First-principles data

SCAN predicts that monoclinic ordered Hf<sub>0.5</sub>Zr<sub>0.5</sub>TiNbN<sub>3</sub> [C2] (remark: doubtful: it includes the strain energy of another functional's geometry) has an excess enthalpy over a mechanical mixture of Imm2 ZrTiNbN<sub>3</sub> and Imm2 HfTiNbN<sub>3</sub> of 0.309 meV atom⁻¹.